Computed values

[rev-vdW-DF2 on r2SCAN+rVV10 geometries] amorphous Hf2Si2O5N2, reaction Si-O + HBr → Si-Br + H-O of one molecule with one Si-O bond, at one 1.67 Å bond picked as typical, with the attacked Si bonded to 2 O and 2 N, and the leaving O to 2 Si at an angle of 129° to the bond (remark: barely checked against measurements; a learned potential made the glass; other bonds change too; probably about 0.2 eV too low, to judge by coupled cluster on molecules; the search is unsure in glasses with a metal; the highest of 2 saddles): transition-state energy (relative to the free gas and the empty glass) = 2.12 eV
[LAK with a full core hole on r2SCAN geometries] In-Ga-O in the amorphous phase (In:Ga at. ratio 1:5), O atom (neighbours Ga at 1.82 Å (which has 4 O), Ga at 1.89 Å (4 O), Ga at 2.12 Å (5 O); 2.59 Å from the defect) at an O vacancy (charge 0; the missing O was bonded to 3 Ga; nearest metals Ga at 1.4 Å, Ga at 1.7 Å, Ga at 2.1 Å, Ga at 3.1 Å and Ga at 3.6 Å), 1 eV line broadening, absolute energy scale set by the measured peak of ZnO (remark: such values missed their lab check; a learned potential made the glass): onset of the O K-edge absorption (where the cross-section reaches 0.25 Mb) = 531.17 eV, centroid of the O K-edge absorption (over 528 to 548 eV) = 539.02 eV, peak energy of the O K-edge absorption (1st of 4 peaks) = 531.7 eV, peak energy of the O K-edge absorption (2nd of 4 peaks) = 534.6 eV, peak energy of the O K-edge absorption (3rd of 4 peaks) = 541.6 eV, peak energy of the O K-edge absorption (4th of 4 peaks) = 544.0 eV
[HSE06 hybrid DFT] HfSiO4 (space group I41/amd), Si on Hf's site next to Ti on Hf's site, charge +1, spin 1/2, about C1 symmetry, nucleus: O with 1 Si at 1.56 Å and 1 Hf at 2.01 Å, 2.63 Å from the atom with the most spin: net p spin on the atom (in its PAW sphere) = 0.040 electrons
[r2SCAN meta-GGA] cubic diamond (carbon), substitutional Be, +1 charge state with 3 unpaired e⁻: displacement of Be from the lattice site = 0.02 Å
[r2SCAN+rVV10//rev-vdW-DF2] Ru(dmbd)(CO)3 adsorbed on Ru(10-15) precovered with 1.2 dmbd per nm², 1.69 nm² cell, dmbd: 2,3-dimethylbutadiene (remark: the same calculation in rev-vdW-DF2 missed its lab check on clean surfaces; an adsorbed state may be short-lived; it may split as it lands): change in adsorption energy from the clean surface (positive if weaker) = 0.84 eV
[r2SCAN on HSE06 geometries] α-alumina, vacancy on the O sublattice paired with a Ca-for-Al substitution, charge +2, spin 1/2, about C1 symmetry, nucleus: O with 4 Al at 1.87 to 2.01 Å, 2.52 Å from the atom with the most spin: quadrupole coupling eQVzz/h of ¹⁷O = -0.98 MHz, net spin on the atom (in its Voronoi cell) = 0.123 electrons
[r2SCAN meta-GGA] vanadium carbide (VC) (space group Fm-3m, no. 225), bound F–vacancy pair, with the vacancy on the V site,, F at V vacancy, 5 V and 10 C neighbours, host C displaced off lattice sites, vacancy formation included, F2 gas and elemental V references (remark: not checked against measurements; run without spin, though r2SCAN would give the crystal moments): solution energy (without zero-point energy) = 0.92 eV, solution energy (with zero-point energy) = 0.94 eV
[r2SCAN+rVV10] vacancy-compensated Mg-doped Pca2₁ Hf0.5Zr0.5O2, Mg on 3.12% of cation sites and vacancies on 1.56% of O sites, epitaxially strained to the (001) plane of the polar phase at +1% biaxial strain, in its own lowest-energy orientation, single Zr16Hf15MgO63 SQS: volume per cation site = 33.77 Å³, mean in-plane stress (positive if tensile) = 2.4 GPa
[PBEsol on r2SCAN+rVV10 geometries] (001)-oriented polar orthorhombic HfO2 (space group Pca2_1) between short-circuited (111)-oriented platinum electrodes, 8 cation layers, mismatch taken up by straining the fcc Pt, abrupt interfaces, no domain walls, P = 0 taken at cubic fluorite (remark: the same calculation in r2SCAN+rVV10 missed its lab check; the electrode is strained by up to 6.2%; an electrode reconstructed; includes any change in the interface's bonding): change in the electron barrier on polarization switching (pointing away from the electrode minus toward it) = -0.53 eV
[r2SCAN on HSE06 geometries] monoclinic zirconia, F-for-O substitution paired with a F-for-O substitution, charge +1, spin 1/2, on the O site with 3 Zr at a mean 2.09 Å and the O site with 3 Zr at a mean 2.09 Å, about C1 symmetry, nucleus: Zr with 7 O at 2.07 to 2.30 Å, 3.33 Å from the atom with the most spin (remark: hardly checked against measurements for such a metal; the orbital term is left out, and may be large; the isotropic part lacks core polarization; in a test radical the isotropic part was over 25% off the all-electron value): axial ⁹¹Zr hyperfine coupling b (A∥ = a + 2b) = -1.29 MHz
[PBEsol on rescaled r2SCAN geometries] molybdenum phosphide (MoP) (space group P-6m2, no. 187), O at an interstitial site, P_H2O = P_H2 = 1 bar, solid solution only, compounds not considered (remark: not checked against measurements): log10 of the solubility in O atoms per host atom (100 °C) = -40.0, log10 of the solubility in O atoms per host atom (400 °C) = -23.3, log10 of the solubility in O atoms per host atom (800 °C) = -15.4
[LAK on r2SCAN geometries] Ga-Zn-O in the amorphous phase (Ga:Zn at. ratio 2:1), O atom (bonded to 2 Ga and 2 Zn; 2.74 Å from the defect) at an O vacancy holding one H (charge +1; as H on metal; the missing O was bonded to 2 Ga and 1 Zn; nearest metals Ga at 1.7 Å, Zn at 2.0 Å, Ga at 2.5 Å, Zn at 2.9 Å and Ga at 3.1 Å) (remark: such values missed their lab check; a learned potential made the glass; includes a lasting rearrangement of the glass): quadrupole coupling C_Q of ¹⁷O = -3.87 MHz
[PBEsol ΔSCF on r2SCAN+rVV10 geometries] SiO2(101) (α-cristobalite, single SiOH: 4.9 nm⁻²), O atom (in C5H5O3Ru; bonded to O and C; one of 2 alike) of the adsorbed product of the step O-Ru(C5H5)* + O3 → O-Ru(C5H5O3)* (earlier: RuCp2 binds at O-H and loses Cp as CpH), 0.61 nm⁻² coverage (remark: its lab check passed, but had no case like this; the product may have lower forms): core-level O 1s binding energy (from the vacuum level of the adsorbate-free surface, calibrated to one measured line) = 539.12 eV, core-level O 1s binding-energy shift (relative to the substrate's own line) = 1.18 eV
[harmonic transition-state theory on optB88-vdW//rev-vdW-DF2] reaction SiH2I2* → SiHI2* + H* on Ni-terminated δ-Ni2Si(100) (axes b < a < c) precovered with 2.9 PF3 per nm², in-plane cell area 1.05 nm² (remark: the same calculation in rev-vdW-DF2 missed its lab check on clean surfaces' barriers; the layer rearranges into a higher form than its reference, and a lower one may exist): log10 of the backward rate constant in s⁻¹ (300 °C, per site at unit coverages) = 10.4, log10 of the reaction probability per collision from the gas (300 °C, if the layer doesn't block it) = 0.0
[HSE06 hybrid DFT] zinc-blende GaP (space group F-43m), Sn on P's site, charge 0, spin 1/2, about C1 symmetry, nucleus: P with 4 Ga at 2.34 to 2.37 Å, 3.91 Å from the atom with the most spin: net spin on the atom (in its Voronoi cell) = 0.058 electrons, net s spin on the atom (in its PAW sphere) = 0.003 electrons, net p spin on the atom (in its PAW sphere) = 0.032 electrons, net d spin on the atom (in its PAW sphere) = 0.002 electrons
[r2SCAN+rVV10] otherwise clean Ge(001)-2×1, reaction B(C2H5)2* → BC2H5* + H* + C2H4(g) (β-hydride elimination; the group's β H atom goes to a surface Ge atom that is three or more bonds from its site) at the two atoms of one dimer (Ge-B(C2H5)2 and Ge-H), 2.56 nm² cell (remark: not checked against measurements; a spin crossing wasn't calculated; its electronic state is in doubt; the saddle covers only part of the step): activation barrier = 1.54 eV, reverse barrier (from the adsorbed products) = 0.24 eV